Within LDA, Sb substituting for Cd (next to 1 Se and 3 Te) in Cd3ZnSeTe3 (space group Pmm2) (1 in 12) (remark: doubtful: it includes the strain energy of another functional's geometry) is found to have a substitutional energy of 2.2 eV. Within r2SCAN+rVV10, Ga substituting for Hf in HfSnSe4 (space group P-3m1) (1 in 4) (remark: doubtful: it includes the strain energy of another functional's geometry) is found to have a substitutional energy of 4.3 eV.